Computed values

amorphous Ga2O3, O atom (bonded to 3 Ga at 1.83 to 1.94 Å), defect-free, quenched sample 6
functional: LAK on r²SCAN geometries
remark: such values missed their lab check; a learned potential made the glass
¹⁷O NMR quadrupolar coupling parameter C_Q: 5.21 MHz

amorphous 10:1:1 indium-gallium-zinc oxide, O atom (bonded to 2 In and 1 Ga; 3.66 Å from the defect) at an O vacancy holding one H (charge -1; as H on metal; the missing O was bonded to 4 In; nearest metals In at 2.0 Å, In at 2.5 Å, In at 2.5 Å, Ga at 2.7 Å and In at 3.2 Å)
functional: LAK on r²SCAN geometries
remark: such values missed their lab check; a learned potential made the glass; it may ionize in a larger cell; metals trap two of the electrons, and in HSE06 such forms are almost never as stable as charge +1; includes a lasting rearrangement of the glass
¹⁷O NMR quadrupolar coupling parameter C_Q: 4.26 MHz

amorphous Ga-Zn-O with Ga:Zn = 1:5, O atom (bonded to 1 Ga and 3 Zn at 1.87 to 2.09 Å) (the higher in coupling of 2 such), defect-free, quenched sample 4
functional: LAK on r²SCAN geometries
remark: such values missed their lab check; a learned potential made the glass; the sign means little, as η is near 1
¹⁷O NMR quadrupolar coupling parameter C_Q: 2.62 MHz

amorphous In-Ga-O with In:Ga = 2:1, O atom (bonded to 3 Ga; 3.58 Å from the defect) at interstitial H (charge -1; as a hydroxyl; nearest metals Ga at 2.3 Å, In at 2.4 Å, In at 2.5 Å, In at 2.7 Å and In at 2.8 Å)
functional: DFT-r2SCAN
remark: such values missed their lab check; a learned potential made the glass; it may ionize in a larger cell; metals trap two of the electrons, and in HSE06 such forms are almost never as stable as charge +1
¹⁷O NMR quadrupolar coupling parameter C_Q: 5.93 MHz
quadrupolar asymmetry: 0.34

amorphous Ga-Zn-O with Ga:Zn = 5:1, O atom (bonded to 2 Ga; to 3 Ga without the defect; 3.72 Å from the defect) at an O vacancy (charge +2; the missing O was bonded to 3 Ga; nearest metals Ga at 2.0 Å, Ga at 2.2 Å, Ga at 2.2 Å, Ga at 3.1 Å and Ga at 3.6 Å)
functional: LAK on r²SCAN geometries
remark: such values missed their lab check; a learned potential made the glass; the sign means little, as η is near 1
¹⁷O NMR quadrupolar coupling parameter C_Q: 4.64 MHz

amorphous 1:4:1 indium-gallium-zinc oxide, O atom (bonded to 1 In and 2 Ga; to 3 Ga without the defect; 2.56 Å from the defect) at interstitial H (charge -1; as H on metal; nearest metals Ga at 1.7 Å, Zn at 1.9 Å, Ga at 2.5 Å, Ga at 2.6 Å and Ga at 3.2 Å)
functional: LAK on r²SCAN geometries
remark: such values missed their lab check; a learned potential made the glass; usually not the lowest form at this charge
¹⁷O NMR quadrupolar coupling parameter C_Q: 4.93 MHz

amorphous 3:1:2 indium-gallium-zinc oxide, O atom (bonded to 1 In, 1 Ga and 2 Zn; 2.90 Å from the defect) at an O vacancy holding one H (charge -1; as H on metal; the missing O was bonded to 1 In and 2 Zn; nearest metals Zn at 1.8 Å, Zn at 2.0 Å, In at 2.1 Å, In at 3.3 Å and Ga at 3.4 Å)
functional: DFT-r2SCAN
remark: such values missed their lab check; a learned potential made the glass; it may ionize in a larger cell; metals trap two of the electrons, and in HSE06 such forms are almost never as stable as charge +1
¹⁷O NMR quadrupolar coupling parameter C_Q: -2.03 MHz
quadrupolar asymmetry: 0.72

amorphous In-Ga-Zn oxide (In:Ga:Zn = 1:3:6), O atom (bonded to 1 In, 2 Ga and 1 Zn; 3.11 Å from the defect) at an O vacancy (charge 0; the missing O was bonded to 2 Ga and 1 Zn; nearest metals Ga at 1.5 Å, Ga at 1.6 Å, Zn at 2.4 Å, Ga at 3.3 Å and Zn at 3.5 Å)
functional: HSE06 on r²SCAN geometries
remark: such values missed their lab check; a learned potential made the glass
¹⁷O NMR quadrupolar coupling parameter C_Q: -2.97 MHz

amorphous In-Ga-O with In:Ga = 1:1, O atom (neighbours Ga at 1.82 Å (which has 4 O), Ga at 2.08 Å (4 O), In at 2.15 Å (6 O), In at 2.27 Å (6 O); 2.36 Å from the defect) at an O vacancy (charge 0; the missing O was bonded to 1 In and 2 Ga; nearest metals In at 1.5 Å, Ga at 1.8 Å, Ga at 2.5 Å, Ga at 3.0 Å and Ga at 3.6 Å)
functional: LAK on r²SCAN geometries
remark: such values missed their lab check; a learned potential made the glass
¹⁷O NMR quadrupolar coupling parameter C_Q: -3.25 MHz
quadrupolar asymmetry: 0.18

amorphous In2O3, O atom (bonded to 4 In; 3.64 Å from the defect) at an O vacancy (charge +2; the missing O was bonded to 3 In; nearest metals In at 2.3 Å, In at 2.4 Å, In at 3.3 Å, In at 3.4 Å and In at 4.0 Å)
functional: HSE06 on r²SCAN geometries
remark: such values missed their lab check; a learned potential made the glass; includes a lasting rearrangement of the glass
¹⁷O NMR quadrupolar coupling parameter C_Q: -2.12 MHz

amorphous Ga-Zn-O with Ga:Zn = 2:1, O atom (bonded to 3 Ga at 1.79 to 2.02 Å), defect-free, quenched sample 6
functional: LAK on r²SCAN geometries
remark: such values missed their lab check; a learned potential made the glass
¹⁷O NMR quadrupolar coupling parameter C_Q: 4.86 MHz

amorphous 2:3:1 indium-gallium-zinc oxide, O atom (bonded to 2 Ga and 1 Zn; 3.16 Å from the defect) at an O vacancy (charge +2; the missing O was bonded to 1 In, 2 Ga and 1 Zn; nearest metals Zn at 2.2 Å, Ga at 2.3 Å, Ga at 2.3 Å, In at 2.5 Å and Ga at 3.3 Å)
functional: LAK on r²SCAN geometries
remark: such values missed their lab check; a learned potential made the glass; includes a lasting rearrangement of the glass
¹⁷O NMR quadrupolar coupling parameter C_Q: 5.16 MHz

amorphous In-Ga-O with In:Ga = 3:1, O atom (bonded to 3 In and 1 Ga at 2.12 to 2.23 Å), defect-free, quenched sample 7
functional: r²SCAN with semicore states
remark: such values missed their lab check; a learned potential made the glass
¹⁷O NMR quadrupolar coupling parameter C_Q: -2.44 MHz

amorphous In-Ga-Zn oxide (In:Ga:Zn = 3:1:1), O atom (bonded to 3 In and 1 Zn at 1.98 to 2.22 Å), defect-free, quenched sample 8
functional: r²SCAN with semicore states
remark: such values missed their lab check; a learned potential made the glass; the sign means little, as η is near 1
¹⁷O NMR quadrupolar coupling parameter C_Q: -0.91 MHz

amorphous 3:2:1 indium-gallium-zinc oxide, O atom (bonded to 2 In and 2 Ga; 2.71 Å from the defect) at an O vacancy (charge 0; the missing O was bonded to 2 In, 1 Ga and 1 Zn; nearest metals Zn at 1.5 Å, Ga at 1.7 Å, In at 2.2 Å, In at 2.7 Å and In at 3.2 Å)
functional: HSE06 on r²SCAN geometries
remark: such values missed their lab check; a learned potential made the glass
¹⁷O NMR quadrupolar coupling parameter C_Q: -2.02 MHz

amorphous 4:1:1 indium-gallium-zinc oxide, O atom (bonded to 3 In and 1 Ga; 3.34 Å from the defect) at an O vacancy holding two H (charge +2; as one H on metal and a hydroxyl; the missing O was bonded to 3 In and 1 Zn; nearest metals In at 2.1 Å, In at 2.3 Å, Zn at 2.3 Å, In at 2.6 Å and Ga at 3.3 Å)
functional: DFT-r2SCAN
remark: such values missed their lab check; a learned potential made the glass
¹⁷O NMR quadrupolar coupling parameter C_Q: 2.27 MHz
quadrupolar asymmetry: 0.72

amorphous In-Ga oxide (In:Ga = 1:5), O atom (bonded to 3 Ga; 2.67 Å from the defect) at an O vacancy (charge +2; the missing O was bonded to 3 Ga; nearest metals Ga at 2.2 Å, Ga at 2.3 Å, Ga at 2.3 Å, Ga at 3.4 Å and In at 3.4 Å)
functional: HSE06 on r²SCAN geometries
remark: such values missed their lab check; a learned potential made the glass
¹⁷O NMR quadrupolar coupling parameter C_Q: 6.18 MHz

amorphous In-Zn-O with In:Zn = 1:1, O atom (bonded to 2 In and 3 Zn at 1.91 to 2.43 Å), defect-free, quenched sample 5
functional: LAK on r²SCAN geometries
remark: such values missed their lab check; a learned potential made the glass; the sign means little, as η is near 1
¹⁷O NMR quadrupolar coupling parameter C_Q: -1.56 MHz

amorphous In-Zn-O with In:Zn = 2:1, O atom (bonded to 2 In and 2 Zn; 3.47 Å from the defect) at interstitial H (charge -1; as a hydroxyl; nearest metals In at 2.2 Å, In at 2.5 Å, Zn at 2.5 Å, In at 2.9 Å and Zn at 3.2 Å)
functional: LAK on r²SCAN geometries
remark: such values missed their lab check; a learned potential made the glass; it may ionize in a larger cell; metals trap two of the electrons, and in HSE06 such forms are almost never as stable as charge +1; the sign means little, as η is near 1
¹⁷O NMR quadrupolar coupling parameter C_Q: 2.74 MHz

amorphous InGaZnO4, O atom (bonded to 2 In and 1 Zn; 3.84 Å from the defect) at an O vacancy holding one H (charge -1; as H on metal; the missing O was bonded to 2 In and 1 Zn; nearest metals In at 1.8 Å, In at 1.9 Å, Zn at 2.2 Å, Ga at 2.8 Å and Ga at 3.0 Å)
functional: HSE06 on r²SCAN geometries
remark: such values missed their lab check; a learned potential made the glass; the structure isn't a minimum in HSE06; it may ionize in a larger cell; metals trap two of the electrons, and in HSE06 such forms are almost never as stable as charge +1
¹⁷O NMR quadrupolar coupling parameter C_Q: 5.06 MHz

amorphous In-Zn-O with In:Zn = 1:5, O atom (bonded to 4 Zn; 3.11 Å from the defect) at an O vacancy holding one H (charge +1; as H on metal; the missing O was bonded to 1 In and 3 Zn; nearest metals Zn at 2.0 Å, Zn at 2.2 Å, In at 2.6 Å, Zn at 2.7 Å and Zn at 3.2 Å)
functional: LAK on r²SCAN geometries
remark: such values missed their lab check; a learned potential made the glass
¹⁷O NMR quadrupolar coupling parameter C_Q: -2.61 MHz

amorphous In-Ga oxide (In:Ga = 1:2), O atom (bonded to 3 In and 1 Ga at 1.99 to 2.16 Å), defect-free, quenched sample 6
functional: r²SCAN with semicore states
remark: such values missed their lab check; a learned potential made the glass
¹⁷O NMR quadrupolar coupling parameter C_Q: 2.73 MHz

amorphous In-Zn oxide (In:Zn = 1:2), O atom (bonded to 1 In and 3 Zn; 2.82 Å from the defect) at an O vacancy holding one H (charge +1; as H on metal; the missing O was bonded to 2 In and 2 Zn; nearest metals Zn at 1.9 Å, In at 2.0 Å, Zn at 2.3 Å, In at 2.4 Å and Zn at 3.3 Å)
functional: LAK on r²SCAN geometries
remark: such values missed their lab check; a learned potential made the glass
¹⁷O NMR quadrupolar coupling parameter C_Q: 1.49 MHz

amorphous 5:1:6 indium-gallium-zinc oxide, O atom (bonded to 1 In and 3 Zn; 3.11 Å from the defect) at an O vacancy (charge +2; the missing O was bonded to 2 In and 2 Zn; nearest metals In at 2.2 Å, Zn at 2.5 Å, Zn at 2.5 Å, Zn at 2.9 Å and Zn at 3.2 Å)
functional: LAK on r²SCAN geometries
remark: such values missed their lab check; a learned potential made the glass; includes a lasting rearrangement of the glass; the sign means little, as η is near 1
¹⁷O NMR quadrupolar coupling parameter C_Q: 1.67 MHz